RbCrSe (P4/nmm) was studied in r2SCAN+rVV10, where its crystallographic density Dx equals 4.60 g/cm3, its energy relative to the most stable decomposition products equals 190 meV per atom and its cohesive energy Ec equals 3.15 eV per atom.
Within r2SCAN+rVV10, CaSiH (R3̄m) is found to have a crystallographic density Dx of 2.23 g/cm3, an energy relative to the most stable decomposition products of 34 meV per atom, a cohesive energy Ec of 3.66 eV per atom and a N(EF) of 0.15 per eV per atom.
CaZnH4 (I-42m) was studied in r2SCAN+rVV10, where its crystallographic density Dx equals 2.64 g/cm3, its energy relative to the most stable decomposition products equals 26 meV per atom and its cohesive energy Ec equals 2.56 eV per atom.
ordered Sr₁.₅Ca₀.₅SiS₄ (P1) was studied in r2SCAN, where its crystallographic density Dx equals 3.01 g/cm3, its energy relative to the most stable decomposition products equals 7 meV per atom and its cohesive energy Ec equals 4.69 eV per atom.
Within r2SCAN, Ti2Sn (I4/mmm) is found to have a crystallographic density Dx of 6.18 g/cm3, a cohesive energy Ec of 4.54 eV per atom and a N(EF) of 0.699 per eV per atom.
Within r2SCAN, Rb₃Lu₂(AsO₄)₃ (C2/c) is found to have a crystallographic density Dx of 5.08 g/cm3, an energy relative to the most stable decomposition products of 40 meV per atom and a cohesive energy Ec of 4.96 eV per atom.
Within r2SCAN+rVV10, Ag₅PS₄Cl₂ (Amm2) is found to have a crystallographic density Dx of 5.06 g/cm3, an energy relative to the most stable decomposition products of -10 meV per atom and a cohesive energy Ec of 3.26 eV per atom.
SrTl₃ (Pm3̄m) was studied in PBE, where its crystallographic density Dx equals 9.23 g/cm3, its energy relative to the most stable decomposition products equals 7 meV per atom, its cohesive energy Ec equals 2.16 eV per atom and its N(EF) equals 0.62 per eV per atom.
Within r2SCAN, CaZn₂AsP (P3m1) is found to have a crystallographic density Dx of 4.62 g/cm3, an energy relative to the most stable decomposition products of 6 meV per atom and a cohesive energy Ec of 3.08 eV per atom.
Ba₂Sc₂Pb₂O (I4/mmm) was studied in LDA, where its crystallographic density Dx equals 7.20 g/cm3 and its N(EF) equals 0.07 per eV per atom.
TlSbO3 (R-3) was studied in r2SCAN, where its crystallographic density Dx equals 6.79 g/cm3, its energy relative to the most stable decomposition products equals -101 meV per atom and its cohesive energy Ec equals 4.03 eV per atom.
Li₂AlO₂F (P3̄m1) was studied in r2SCAN, where its crystallographic density Dx equals 3.20 g/cm3, its energy relative to the most stable decomposition products equals 0 meV per atom and its cohesive energy Ec equals 5.25 eV per atom.
Within r2SCAN, ZnIn2I4 (P21) is found to have a crystallographic density Dx of 4.70 g/cm3, an energy relative to the most stable decomposition products of 9 meV per atom and a cohesive energy Ec of 2.22 eV per atom.
Within r2SCAN, Ti₂CCl₂ MXene is found to have a crystallographic density Dx of 3.70 g/cm3, an energy relative to the most stable decomposition products of -96 meV per atom, a cohesive energy Ec of 5.52 eV per atom and a N(EF) of 0.31 per eV per atom.
Within r2SCAN+rVV10, In₂Te₃ (Pmmn) is found to have a crystallographic density Dx of 5.62 g/cm3, an energy relative to the most stable decomposition products of 21 meV per atom and a cohesive energy Ec of 2.95 eV per atom. As measured, In2Te3 (F-43m) has a density of 5.8 g/cm³ and a cohesive energy of 2.72 eV per atom (heats of formation).
Within r2SCAN, BaTeO₃ (R3m) is found to have a crystallographic density Dx of 5.92 g/cm3 and a cohesive energy Ec of 4.55 eV per atom.
Cs₃ZnI₅ (I4/mcm) was studied in r2SCAN+rVV10, where its crystallographic density Dx equals 4.45 g/cm3, its energy relative to the most stable decomposition products equals -1 meV per atom and its cohesive energy Ec equals 2.71 eV per atom.
Within r2SCAN+rVV10, YBr4O2(ClO2) (P-1) is found to have a crystallographic density Dx of 3.95 g/cm3 and a cohesive energy Ec of 3.10 eV per atom.
PtHfSe2S2 (P-3m1) was studied in r2SCAN+D4, where its crystallographic density Dx equals 7.26 g/cm3 and its energy relative to the most stable decomposition products equals 6 meV per atom.
GeBrCl (Pnma) was studied in r2SCAN+rVV10, where its crystallographic density Dx equals 3.91 g/cm3, its energy relative to the most stable decomposition products equals 31 meV per atom and its cohesive energy Ec equals 3.02 eV per atom.
ordered Cs₀.₅Li₀.₅N₃ (I4̄2d) was studied in r2SCAN+rVV10, where its crystallographic density Dx equals 2.56 g/cm3, its energy relative to the most stable decomposition products equals 40 meV per atom and its cohesive energy Ec equals 4.11 eV per atom.
Within r2SCAN+rVV10, PtF₄ (Fdd2) is found to have a crystallographic density Dx of 7.33 g/cm3, an energy relative to the most stable decomposition products of -139 meV per atom and a cohesive energy Ec of 3.39 eV per atom. In the lab, it shows a density of 7.08 g/cm³.
Within r2SCAN, ZrMoSb (I4/mmm) is found to have a crystallographic density Dx of 8.06 g/cm3, an energy relative to the most stable decomposition products of 84 meV per atom, a cohesive energy Ec of 5.08 eV per atom and a N(EF) of 0.27 per eV per atom.
NaGeBr₃ (Cc) was studied in r2SCAN+rVV10, where its crystallographic density Dx equals 3.70 g/cm3 and its cohesive energy Ec equals 2.97 eV per atom.